With SevenNet-0 (machine-learned potential), we obtain for Nb₅Ta₄ in P-3m1 (remark: without LO-TO splitting) a highest-frequency Γ mode without LO–TO splitting of 136 cm-1.

Calculations on W₃Ta₂Ge in Cmmm with PET-OMAD-S (machine-learned potential) (remark: without LO-TO splitting) yield a highest-frequency Γ mode without LO–TO splitting of 208 cm-1.

With MACE-MPA-0 (machine-learned potential), we obtain for NiPdCs₂H₆ in P-3m1 (remark: without LO-TO splitting) a highest-frequency Γ mode without LO–TO splitting of 1352 cm-1.

Calculations on PbGe₂Se₃ in P2₁/m with PET-OMat-S (machine-learned potential) (remark: without LO-TO splitting) yield a highest-frequency Γ mode without LO–TO splitting of 187 cm-1.

Calculations on HgAt₂ in I-42d with PBEsol (remark: without LO-TO splitting) yield a highest-frequency Γ mode without LO–TO splitting of 105 cm-1.

Calculations on Co₄FeMn₃ in P4/mmm with r2SCAN (remark: without LO-TO splitting) yield a highest-frequency Γ mode without LO–TO splitting of 314 cm-1.

With PET-OMat-S (machine-learned potential), we obtain for AgNaAl2Te4 in I-4 (remark: without LO-TO splitting) a highest-frequency Γ mode without LO–TO splitting of 307 cm-1.

Calculations on In8Al in I4/mmm with PET-OMat-S (machine-learned potential) (remark: without LO-TO splitting) yield a highest-frequency Γ mode without LO–TO splitting of 116 cm-1.

With PBEsol, we obtain for InSbSe₂ in P4/mmm (remark: without LO-TO splitting) a highest-frequency Γ mode without LO–TO splitting of 132 cm-1.

Calculations on Ni7Mg in Fm-3m with MACE-MPA-0 (machine-learned potential) (remark: without LO-TO splitting) yield a highest-frequency Γ mode without LO–TO splitting of 353 cm-1.

Calculations on PdRu₃Zr₈ in P4/mmm with PBEsol (remark: without LO-TO splitting) yield a highest-frequency Γ mode without LO–TO splitting of 239 cm-1.

Calculations on PdNiCo₂ in P4/nmm with PET-OMat-S (machine-learned potential) (remark: without LO-TO splitting) yield a highest-frequency Γ mode without LO–TO splitting of 254 cm-1.

With PBEsol, we obtain for Al4W5 in I4/mmm (remark: without LO-TO splitting) a highest-frequency Γ mode without LO–TO splitting of 351 cm-1.

Calculations on NiAuP in P4/nmm with MACE-MPA-0 (machine-learned potential) (remark: without LO-TO splitting) yield a highest-frequency Γ mode without LO–TO splitting of 292 cm-1.

With MACE-MPA-0 (machine-learned potential), we obtain for Pt₅Cr in P4/mmm (remark: without LO-TO splitting) a highest-frequency Γ mode without LO–TO splitting of 244 cm-1.

Calculations on C₂₉H₂₃OP in Cc (P = 0.5 GPa) with PET-OMAD-S+D3(BJ) (machine-learned potential) (remark: without LO-TO splitting) yield a highest-frequency Γ mode without LO–TO splitting of 3122 cm-1.